At the rev-vdW-DF2 level, Al(CH3)Cp adsorbed on Al-terminated θ-CuAl2(001) (remark: a bond is so stretched that an adsorbate may be little more than its pieces) shows a shortest Al_ads–Al_surf distance of 2.59 Å, a shortest C–Al bond length between adsorbate and surface of 2.02 Å, an Al–C bond length in the adsorbate of 1.98 Å and a longest C-C bond length in the adsorbate of 1.56 Å.